Simulation summary

Crystal; Space group; Functional; Colour CIELAB (L*); Colour CIELAB (a*); Colour CIELAB (b*); Colour CIELAB (C*)
HfZrW4; F-43m; DFT (r2SCAN); 81; -1; -2; 2